Computed values

## chalcopyrite silver thiogallate(110) surface (space group I$\bar{4}$2d), 14.0 Å slab
r2SCAN results
E$_{surf}$: 0.46 J/m^2

## TiNiSi2 (space group P4/mmm), neutral Ti vacancy, 32-atom cell
PBE results
DOS near E$_F$ (about ±0.4 eV): 0.511 states/eV per atom

## Ta$_2$Nb$_4$AsP$_5$ (space group Imm2)
TPSS results
remark: doubtful: it includes the strain energy of another functional's geometry
formation energy: -0.94 eV atom⁻¹

## CsCl-type SiRu(110) surface (space group Pm$\bar{3}$m), 6.2 Å slab
revPBE results
remark: doubtful: it includes the strain energy of another functional's geometry
E$_{surf}$: 1.50 J/m^2

## zinc-blende AlAs (space group F-43m), (110) surface, 22.3 Å film
PBEsol+D3(BJ)-ATM results
electron affinity: 4.53 eV
experimental value: AlAs (F-43m): electron affinity 3.5 eV (300 K)

## ordered Cd$_{0.5}$Zn$_{0.5}$Te (space group R3m)
PBE results
unit-cell parameter a: 4.519 Å
lattice parameter c: 22.27 Å

## PdNiSi2 (space group Pmn21), (010) surface, 10.9 Å film
LDA results
DOS near E$_F$ (about ±0.2 eV): 0.320 states/eV per atom

## sodium yttrium fluoride (NaYF$_4$) (space group R$\bar{3}$m), (11$\bar{2}$0) surface plane, 5.9 Å slab
PBE results
VBM depth below vacuum: 8.06 eV